Compound, Symmetry, System, Functional, Remark, Result
monoclinic HfO2, P2_1/c, "(V_Hf–H_i) defect complex, net spin moment: 0 μB for charge +1, 1 μB for charge 0, metastable defect configuration for charge +1", DD-r²SCAN, "may be a broken-symmetry spin state; the host also self-traps holes; from an extrapolated curve; such barriers missed their lab check, and real ones can be far lower", classical capture barrier from the configuration-coordinate curves (hole capture at charge 0) 0.05 eV; Marcus capture barrier (hole capture at charge 0) 0.06 eV
theta-Al2O3, C2/m, "Hf_Al center, aluminum site having 6 oxygen neighbours, mean distance 1.93 Å, excess of spin-up over spin-down worth 1 μB at charge 0 and 0 μB at charge -1", HISS, "such barriers missed their lab check, and real ones can be far lower", classical capture barrier from the configuration-coordinate curves (electron capture at charge 0) 0.08 eV; Marcus capture barrier (electron capture at charge 0) 0.07 eV
monoclinic Ga2O3, -, "O_i center, net spin moment: 0 μB for charge 0, 1 μB for charge -1, metastable defect configuration for charge 0", HISS, "a lower electronic state was found; one charge is never the lowest (negative U); one vibration describes it poorly; the host also self-traps holes; such barriers missed their lab check, and real ones can be far lower", classical capture barrier from the configuration-coordinate curves (hole capture at charge -1) 0.39 eV
low quartz (SiO2), -, "(C_Si–V_O) defect complex, net spin moment: 0 μB for charge +2, 1 μB for charge +1, metastable defect configuration for charge +2", hybrid DFT (HSE06), "one charge is never the lowest (negative U); the carrier changes its orbital on the way; one vibration describes it poorly; such barriers missed their lab check, and real ones can be far lower", classical capture barrier from the configuration-coordinate curves (hole capture at charge +1) 0.11 eV; Marcus capture barrier (hole capture at charge +1) 0.03 eV
4H-SiC, -, "Ru_i center, spin state with total moment 1 μB for defect charge -1 and 0 μB for defect charge -2", HISS, "the carrier changes its orbital on the way; such barriers missed their lab check, and real ones can be far lower", classical capture barrier from the configuration-coordinate curves (electron capture at charge -1) 0.03 eV; Marcus capture barrier (electron capture at charge -1) 0.02 eV; Marcus capture barrier (hole capture at charge -2) 2.17 eV
diamond cubic Si, Fd-3m, "Au on Si's site next to interstitial C, net spin 1 μB at charge 0 and 0 μB at charge -1", HISS, "the spin is unsure; the same atoms are lower as another defect; may be a broken-symmetry spin state; from an extrapolated curve; such barriers missed their lab check, and real ones can be far lower", classical capture barrier from the configuration-coordinate curves (electron capture at charge 0) 0.74 eV